r2SCAN gives ZrSiSb₂ [Pm] a G of 61.0 GPa, a modulus of elasticity of 149 GPa, a transverse contraction ratio of 0.22, a ρ of 6.70 g/cc, an incompressibility K of 88.5 GPa and an elastic anisotropy index Aᵁ of 0.53.
r2SCAN gives CuIr₅Sc₆ [Immm] a G of 61.9 GPa, a modulus of elasticity of 165 GPa, a transverse contraction ratio of 0.33, a ρ of 10.8 g/cc, an incompressibility K of 163 GPa and an elastic anisotropy index Aᵁ of 1.1.